First-principles data

WNbS₂Se₂ (space group #187) by PBE+D3(BJ) (remark: doubtful) -> electronic density of states near the Fermi level (within about 0.4 eV) 0.391 states/eV per atom
Hf₄Ti₂C₃N₃ (space group #12), B dopant on a C site (B_C) (next to 2 Hf and 4 Ti), 11.1% B doping by PBE -> electronic density of states near the Fermi level (within about 0.4 eV) 0.252 states/eV per atom
ordered WGe₀.₄Si₁.₆ (space group #12), Ta dopant on a W site (Ta_W) (site 3 of 3), 20% Ta doping by PBE -> electronic density of states near the Fermi level (within about 0.4 eV) 0.226 states/eV per atom
Hf3Zr2N5 (space group C2/m) by PBE -> electronic density of states near the Fermi level (within about 0.4 eV) 0.321 states/eV per atom
WVS₂Se₂ (space group #156), neutral S-on-vanadium antisite (S_V), periodic cell with 24 atoms by PBE -> electronic density of states near the Fermi level (within about 0.4 eV) 0.275 states/eV per atom, total spin moment per cell 0.000 Bohr magnetons, largest atomic spin magnetic moment 0.000 Bohr magnetons
ordered NbWS₂Te₀.₅Se₁.₅, two-dimensional (2D) nanosheet by PBE -> electronic density of states near the Fermi level (within about 0.4 eV) 0.489 states/eV per atom
TaMoS₂Se₂ (space group #156), Cl dopant on a S site (Cl_S) (next to 3 Mo), 25% Cl doping, -1.5% biaxial strain in the (0001) plane by PBE+D3(BJ) (remark: doubtful: the average over energy may be far from the value at the Fermi level itself, and can even change the other way) -> electronic density of states near the Fermi level (within about 0.4 eV) 0.538 states/eV per atom
B20 NiSi (space group P213), Ge substituting for Si, 6.25% Ge by PBE -> electronic density of states near the Fermi level (within about 0.4 eV) 0.367 states/eV per atom
MnP-type platinum monogermanide(0 1 0) surface, 7.5 Å thick layer by optB88-vdW -> electronic density of states near the Fermi level (within about 0.4 eV) 0.493 states/eV per atom
Co₃NiSi₂ (space group #11) by LDA -> electronic density of states near the Fermi level (within about 0.4 eV) 0.851 states/eV per atom, Voigt–Reuss–Hill shear modulus 114.1 GPa, E_Hill 298.9 GPa, Hill-averaged Poisson ratio 0.309, polycrystalline longitudinal sound velocity 7.198 km/s, aggregate shear-wave velocity VS 3.781 km/s
MnSb2Se4 (space group P-1) by rVV10 (remark: not the ground state) -> electronic density of states near the Fermi level (within about 0.4 eV) 0.133 states/eV per atom, largest atomic spin magnetic moment 4.195 Bohr magnetons
MgAg6Zn (space group P4/mmm) by r2SCAN -> electronic density of states near the Fermi level (within about 0.4 eV) 0.270 states/eV per atom